Simulation summary

- amorphous Ga-Zn-O with Ga:Zn = 5:1, Ga atom (bonded to 4 O at 1.81 to 1.85 Å), pristine structure from quench run 2: r2SCAN with semicore states (remark: such values missed their lab check; a learned potential made the glass) ⁷¹Ga quadrupolar coupling constant C_Q 13.2 MHz
- low-density amorphous InGaZnO4 (5.53 g/cm³), Ga atom (with a share of the trapped electrons; neighbours O at 1.81, 1.85 and 1.89 Å; nearest metal Zn at 2.59 Å; 1.56 Å from the defect) at an O vacancy (charge 0; the missing O was bonded to 1 In, 1 Ga and 1 Zn; nearest metals Ga at 1.6 Å, In at 1.8 Å, Zn at 1.9 Å, Zn at 3.1 Å and Zn at 3.1 Å): HSE06 on r2SCAN geometries (remark: such values missed their lab check; a learned potential made the glass; includes a lasting rearrangement of the glass; the sign means little, as η is near 1) ⁷¹Ga quadrupolar coupling constant C_Q -15.0 MHz, EFG tensor asymmetry 0.88
- am-Ga2O3, Ga atom (bonded to 4 O at 1.85 to 1.90 Å) (the higher in coupling of 2 such), pristine structure from quench run 2: HSE06 on r2SCAN geometries (remark: such values missed their lab check; a learned potential made the glass; the sign means little, as η is near 1) ⁷¹Ga quadrupolar coupling constant C_Q 17.4 MHz
- amorphous In-Ga-O with In:Ga = 1:5, Ga atom (bonded to 4 O; 3.99 Å from the defect) at an O vacancy holding one H (charge +1; as H on metal; the missing O was bonded to 1 In and 2 Ga; nearest metals Ga at 1.8 Å, In at 2.2 Å, Ga at 2.3 Å, Ga at 3.4 Å and Ga at 3.7 Å): r2SCAN meta-GGA (remark: such values missed their lab check; a learned potential made the glass) ⁷¹Ga quadrupolar coupling constant C_Q 22.4 MHz, EFG tensor asymmetry 0.72
- amorphous In-Ga-Zn oxide (In:Ga:Zn = 1:2:1), Ga atom (bonded to 4 O at 1.82 to 1.85 Å), defect-free, quenched sample 3: LAK on r2SCAN geometries (remark: such values missed their lab check; a learned potential made the glass) ⁷¹Ga quadrupolar coupling constant C_Q -12.1 MHz
- amorphous Ga-Zn oxide (Ga:Zn = 2:1), Ga atom (bonded to 4 O; 3.39 Å from the defect) at an O vacancy (charge 0; the missing O was bonded to 3 Ga; nearest metals Ga at 1.6 Å, Ga at 1.7 Å, Ga at 2.4 Å, Ga at 2.8 Å and Zn at 3.1 Å): r2SCAN meta-GGA (remark: such values missed their lab check; a learned potential made the glass; includes a lasting rearrangement of the glass) ⁷¹Ga quadrupolar coupling constant C_Q 16.5 MHz, EFG tensor asymmetry 0.39
- amorphous phase of In-Ga-Zn-O with 4:2:3 cation stoichiometry, Ga atom (bonded to 5 O; 3.92 Å from the defect) at an O vacancy holding two H (charge +2; as one H on metal and a hydroxyl; the missing O was bonded to 4 In; nearest metals In at 2.1 Å, In at 2.3 Å, In at 2.6 Å, In at 2.6 Å and In at 3.3 Å): LAK on r2SCAN geometries (remark: such values missed their lab check; a learned potential made the glass) ⁷¹Ga quadrupolar coupling constant C_Q -13.1 MHz
- amorphous In-Ga-Zn oxide (In:Ga:Zn = 1:3:2), Ga atom (bonded to 4 O at 1.82 to 1.89 Å), defect-free, quenched sample 5: HSE06 on r2SCAN geometries (remark: such values missed their lab check; a learned potential made the glass) ⁷¹Ga quadrupolar coupling constant C_Q -14.0 MHz
- amorphous In-Ga-Zn oxide (In:Ga:Zn = 3:2:1), Ga atom (bonded to 4 O; 3.38 Å from the defect) at interstitial H (charge +1; as a hydroxyl; nearest metals In at 2.5 Å, In at 2.7 Å, In at 2.7 Å, In at 2.9 Å and Ga at 2.9 Å): HSE06 on r2SCAN geometries (remark: such values missed their lab check; a learned potential made the glass; the sign means little, as η is near 1) ⁷¹Ga quadrupolar coupling constant C_Q 12.2 MHz
- amorphous phase of In-Ga-Zn-O with 2:1:2 cation stoichiometry, Ga atom (bonded to 4 O at 1.82 to 1.86 Å), pristine structure from quench run 2: LAK on r2SCAN geometries (remark: such values missed their lab check; a learned potential made the glass) ⁷¹Ga quadrupolar coupling constant C_Q 11.9 MHz
- amorphous In-Ga oxide (In:Ga = 3:1), Ga atom (bonded to 4 O; 3.17 Å from the defect) at an O vacancy (charge +2; the missing O was bonded to 1 In and 2 Ga; nearest metals Ga at 2.0 Å, Ga at 2.1 Å, In at 2.2 Å, Ga at 3.2 Å and In at 3.2 Å): LAK on r2SCAN geometries (remark: such values missed their lab check; a learned potential made the glass) ⁷¹Ga quadrupolar coupling constant C_Q 19.4 MHz
- amorphous In-Ga-Zn oxide (In:Ga:Zn = 2:1:3), Ga atom (bonded to 4 O; 2.01 Å from the defect) at an O vacancy (charge 0; the missing O was bonded to 1 In, 1 Ga and 2 Zn; nearest metals Zn at 1.7 Å, In at 1.7 Å, Ga at 2.0 Å, Zn at 2.4 Å and Zn at 3.5 Å): HSE06 on r2SCAN geometries (remark: such values missed their lab check; a learned potential made the glass; it may ionize in a larger cell; includes a lasting rearrangement of the glass) ⁷¹Ga quadrupolar coupling constant C_Q 19.0 MHz
- amorphous In-Ga-Zn oxide (In:Ga:Zn = 1:1:4), Ga atom (neighbours O at 1.83, 1.86 and 1.92 Å; H at 1.56 Å; nearest metal Zn at 2.85 Å; 1.56 Å from the defect) at interstitial H (charge -1; as H on metal; nearest metals Ga at 1.6 Å, Zn at 2.6 Å, Zn at 2.9 Å, Zn at 3.0 Å and Zn at 3.0 Å): r2SCAN meta-GGA (remark: such values missed their lab check; a learned potential made the glass; usually not the lowest form at this charge) ⁷¹Ga quadrupolar coupling constant C_Q 21.8 MHz, EFG tensor asymmetry 0.67
- amorphous Ga-Zn-O with Ga:Zn = 1:1, Ga atom (bonded to 4 O at 1.83 to 1.87 Å) (the lower in coupling of 2 such), pristine structure from quench run 2: r2SCAN meta-GGA (remark: such values missed their lab check; a learned potential made the glass) ⁷¹Ga quadrupolar coupling constant C_Q -13.5 MHz, EFG tensor asymmetry 0.84
- amorphous Ga-Zn-O with Ga:Zn = 1:2, Ga atom (bonded to 4 O at 1.81 to 1.94 Å), pristine structure from quench run 1: r2SCAN with semicore states (remark: such values missed their lab check; a learned potential made the glass) ⁷¹Ga quadrupolar coupling constant C_Q -20.8 MHz
- amorphous phase of In-Ga-Zn-O with 2:2:1 cation stoichiometry, Ga atom (bonded to 5 O at 1.88 to 2.09 Å), pristine structure from quench run 1: LAK on r2SCAN geometries (remark: such values missed their lab check; a learned potential made the glass) ⁷¹Ga quadrupolar coupling constant C_Q -6.4 MHz
- amorphous phase of In-Ga-Zn-O with 2:3:1 cation stoichiometry, Ga atom (bonded to 5 O; 2.43 Å from the defect) at an O vacancy holding two H (charge +2; as one H on metal and a hydroxyl; the missing O was bonded to 1 In and 2 Ga; nearest metals Ga at 2.0 Å, In at 2.0 Å, Ga at 2.5 Å, Zn at 3.5 Å and Ga at 3.5 Å): HSE06 on r2SCAN geometries (remark: such values missed their lab check; a learned potential made the glass) ⁷¹Ga quadrupolar coupling constant C_Q 17.9 MHz
- amorphous phase of In-Ga-Zn-O with 5:1:6 cation stoichiometry, Ga atom (with a share of the trapped electrons; neighbours O at 1.86, 1.89 and 1.90 Å; nearest metal In at 2.59 Å; 1.49 Å from the defect) at an O vacancy (charge 0; the missing O was bonded to 2 In and 1 Ga; nearest metals Ga at 1.5 Å, In at 1.8 Å, Zn at 3.2 Å, In at 3.3 Å and Zn at 3.4 Å): LAK on r2SCAN geometries (remark: such values missed their lab check; a learned potential made the glass; includes a lasting rearrangement of the glass; the sign means little, as η is near 1) ⁷¹Ga quadrupolar coupling constant C_Q 12.5 MHz, EFG tensor asymmetry 0.97
- amorphous In-Ga-O with In:Ga = 1:2, Ga atom (bonded to 5 O; to 4 O without the defect; 3.44 Å from the defect) at an O vacancy holding one H (charge +1; as H on metal; the missing O was bonded to 2 In and 2 Ga; nearest metals Ga at 1.8 Å, Ga at 2.2 Å, In at 2.3 Å, In at 2.7 Å and Ga at 3.5 Å): LAK on r2SCAN geometries (remark: such values missed their lab check; a learned potential made the glass; includes a lasting rearrangement of the glass) ⁷¹Ga quadrupolar coupling constant C_Q -18.7 MHz
- amorphous phase of In-Ga-Zn-O with 1:3:6 cation stoichiometry, Ga atom (bonded to 4 O; 3.18 Å from the defect) at interstitial H (charge +1; as a hydroxyl; nearest metals Ga at 2.4 Å, Zn at 2.4 Å, Zn at 2.6 Å, Ga at 3.2 Å and Zn at 3.4 Å): HSE06 on r2SCAN geometries (remark: such values missed their lab check; a learned potential made the glass) ⁷¹Ga quadrupolar coupling constant C_Q 14.2 MHz
- amorphous phase of In-Ga-Zn-O with 1:1:2 cation stoichiometry, Ga atom (bonded to 4 O; 3.84 Å from the defect) at interstitial H (charge +1; as a hydroxyl; nearest metals Ga at 2.4 Å, Zn at 2.6 Å, Zn at 2.8 Å, Ga at 2.8 Å and In at 3.0 Å): r2SCAN meta-GGA (remark: such values missed their lab check; a learned potential made the glass; the sign means little, as η is near 1) ⁷¹Ga quadrupolar coupling constant C_Q 18.2 MHz, EFG tensor asymmetry 0.93
- amorphous phase of In-Ga-Zn-O with 2:1:1 cation stoichiometry, Ga atom (bonded to 6 O; 2.52 Å from the defect) at interstitial H (charge +1; as a hydroxyl; nearest metals Ga at 2.3 Å, In at 2.4 Å, Ga at 2.5 Å, Ga at 2.8 Å and In at 3.0 Å): HSE06 on r2SCAN geometries (remark: such values missed their lab check; a learned potential made the glass) ⁷¹Ga quadrupolar coupling constant C_Q 12.6 MHz